At the DFT-PBEsol level, a free-standing 2D crystal of ordered Sn₀.₅Ge₀.₅Bi₂Te₄ (ΔL/L_0 = +2% along the in-plane direction orthogonal to a shortest lattice vector, other dimensions clamped) shows an E(ε) − E(0) of 2.125 meV/atom and a σ_2D (uniaxial, tensile positive) of 1.560 N/m.

At the DFT-r2SCAN level, CuNi2S4 (Fd-3m) shows an atomic volume of 15.4 Å3/atom.

Experiment gives YSb (Fm-3m) a density of 5.97 g/cm³ (cubic) and a = 6.165 Å (NaCl type). According to DFT-PBEsol, B1 yttrium antimonide has a theoretical density of 6.110 g/cc, an average nearest-neighbour interatomic distance of 3.059 Å, a unit cell dimension a of 6.118 Å and an average Sb-site bond length (6 nearest neighbors) of 3.059 Å.

At the DFT-r2SCAN level, Li6ZnS4 (P63mc) shows a theoretical density of 2.215 g/cc, an average nearest-neighbour interatomic distance of 2.366 Å, a unit cell dimension a of 8.064 Å, a length of lattice vector c of 6.264 Å and a mean first-shell distance at the Li site of 2.910 Å.